- MgHg<sub>2</sub>Zn<sub>3</sub>Te<sub>6</sub> (P3m1), biaxial ε<sub>∥</sub> = -3.6%, (10-10) plane: r²SCAN conduction-band effective mass 0.08 m0
- TaNb<sub>2</sub>Cr<sub>2</sub>N<sub>5</sub> (Imm2): TASK magnetic moment 0.60 μ_B/atom
- Ga<sub>2</sub>F<sub>3</sub> (C2/m): PET-MAD-S 1.6 (machine-learned potential) minimum optical phonon frequency ω<sub>min</sub> at the Γ point (imaginary modes negative) -30.67 cm^-1
- GaBNAs (Pmm2): RPA@r2SCAN ΔE<sub>f</sub> -0.03 eV per atom
- Ni<sub>2</sub>HfSi (Pmma): PBEsol mean atomic volume 13.2 Å³ per atom
- Y2Cu4As5 (I4/mmm): r2SCAN+rVV10 mean atomic volume 17.5 Å³ per atom
- BaIn2O4 (R-3m): MACE-MPA-0+D3(BJ) (machine-learned potential) ΔE<sub>f</sub> -1.98 eV per atom
- HgCd<sub>3</sub>Zn<sub>4</sub>Te<sub>8</sub> (R3m), under +3.6% shear between [0001] and [1-100]: AK13 directional harmonic mean hole mass ⟨1/m<sub>h</sub>*⟩⁻¹ 0.318 m0